Calculated properties

Cd3Pb2Sn3S8 (space group Pmm2) by SCAN (remark: doubtful: it includes the strain energy of another functional's geometry) -> E_mix (ref. Pb₅Sn₃S₈ and Cd₅Sn₃S₈, both Pmm2) 30.00 meV/atom